Calculated properties

CaAg2P4O12 (space group P4/nbm), at 600 K by DFT (r2SCAN) => lattice thermal conductivity 1.2 W/(m K), isotopically pure lattice thermal conductivity 1.2 W/(m K), lattice thermal conductivity in 100 nm grains 1.1 W/(m K), lattice thermal diffusivity 0.42 mm²/s, isochoric heat capacity 2.81 MJ/(m³ K), heat capacity weighted anharmonic linewidth percent of frequency 6.2
BaCa2Si3O9 (space group P-1), electrons by HSE06 + SOC => Seebeck coefficient at 300 K (doping 1e+18 per cm³) -390 μV/K, Seebeck coefficient at 300 K (doping 1e+19 per cm³) -200 μV/K, Seebeck coefficient at 300 K (doping 1e+20 per cm³) -61 μV/K
ringwoodite (magnesium orthosilicate), holes in the valence band by HSE06 + SOC => Seebeck coefficient at 300 K (doping 1e+18 per cm³) 841 μV/K, Seebeck coefficient at 300 K (doping 1e+19 per cm³) 643 μV/K, Seebeck coefficient at 300 K (doping 1e+20 per cm³) 445 μV/K, Seebeck coefficient at 300 K (doping 1e+21 per cm³) 248 μV/K
Gd3FeAlS7 (space group P63) by r2SCAN and HSE06 => highest polar longitudinal frequency 497 cm-1